Simulation summary

triclinic Cu3F12LaTl2 in No. 2 | r2SCAN+U | field gradient Vzz (Tl) -7.30 ×10²¹ V/m² | field gradient's asymmetry (Tl) 0.03 | field gradient Vzz (La) 8.72 ×10²¹ V/m² | field gradient's asymmetry (La) 0.95 | quadrupole coupling size (La) 43.4 MHz | highest NQR line (La) 8.39 MHz
hexagonal Fr3IO in No. 194 | r2SCAN+rVV10 | field gradient Vzz (Fr) 17.0 ×10²¹ V/m² | field gradient's asymmetry (Fr) 0.29 | field gradient Vzz (O) -1.33 ×10²¹ V/m² | field gradient's asymmetry (O) 0.00 | quadrupole coupling size (O) 0.820 MHz | highest NQR line (O) 0.246 MHz